DFT results

Within ωB97M-V//r2SCAN+rVV10, the reaction O-H* + SiMe2(NMe2)2 → O-SiMe2(NMe2)* + HNMe2 (first ligand exchange) on amorphous SiO2 with 4.1 OH groups per square nanometer (1.45 nm² cell) (remark: r2SCAN+rVV10 missed its lab check on barriers; a higher saddle may lie on the way; one patch of a glass that a learned potential made; other bonds change too; the saddle covers only a later part of the step; the saddle covers only part of the step) is found to have a reverse barrier (from the adsorbed products) of 1.10 eV.